Simulation summary

rhombohedral HfNb2Fe9 in R-3m was studied in r2SCAN with spin–orbit coupling, where its magnetic anisotropy constant equals 0.61 MJ/m³, its magnetic anisotropy energy equals 0.068 meV per magnetic atom, its magnetic anisotropy field equals 1.1 T, its magnetic hardness parameter equals 0.66, its bound on the energy product equals 352 kJ/m³ and its spin magnetisation equals 1.33 T.

monoclinic Ni6RhPt3 in P2_1/m was studied in r²SCAN, where its site moments (Rh) equals 1.02 μB.

Within HSE06, tetragonal Sr2CrWO6 in I4/mmm is found to have a calculated band gap of 0.80 eV.

Within r2SCAN+rVV10 shifted to the HSE06 gap, tetragonal Cs2TcI5Br in I4mm is found to have a refractive index at long wavelengths of 2.26, an electronic permittivity of 5.10, a refractive index at 589 nm of 2.72, a birefringence at long wavelengths of 0.084, a birefringence at 589 nm of 0.261 and an onset of direct absorption at 1 per μm of 2.12 eV.

Within r²SCAN, tetragonal BaCaAg in I4mm is found to have an electrons per atom (filled shells, Ba 5p) of 6.0, a band centre from the Fermi level (filled shells, Ba 5p) of -14.45 eV, an electrons per atom (filled shells, Ag 4d) of 9.9 and a band centre from the Fermi level (filled shells, Ag 4d) of -4.92 eV.

Within r2SCAN+rVV10 shifted to the HSE06 gap, rhombohedral NaBi2USe6 in R3 is found to have a refractive index at 589 nm (across c) of 4.03 and a refractive index at 589 nm (along c) of 4.13.

trigonal SrHf(PO4)2 in P-3 was studied in r2SCAN with spin–orbit coupling, where its r2SCAN gap with the coupling equals 5.20 eV.

Mg2CdZnSe4 in I-42m was studied in r2SCAN+rVV10, where its hole mass (in the ab plane) equals 0.95 m_e and its hole mass (along c) equals 1.0 m_e.

Within r²SCAN, cubic HfFe4In in F-43m is found to have a colour CIELAB (L*) of 79, a colour CIELAB (a*) of 2, a colour CIELAB (b*) of 7 and a colour CIELAB (C*) of 7.

Within r²SCAN, Ca4Pd3Ag in Pmm2 is found to have a unscreened plasma energy of free electrons of 3.93 eV, a least unscreened plasma energy over polarisations of 3.52 eV, a lowest plasmon of 6.77 eV, a plasmonic quality −ε1/ε2 at 633 nm of 0.56, a sunlight absorbed by an opaque piece of 41 % and a daylight through a 10 nm film of 39 %.

Within r2SCAN+U, orthorhombic BiCu2F8 in I222 is found to have a states at the Fermi level of 0.11 per eV per atom.

YPdAs in P-62m was studied in r²SCAN, where its states at the Fermi level per eV per atom of its element (Y 4d) equals 0.19, its states at the Fermi level per eV per atom of its element (Pd 4d) equals 0.047, its states at the Fermi level per eV per atom of its element (As 4s) equals 0.006 and its states at the Fermi level per eV per atom of its element (As 4p) equals 0.055.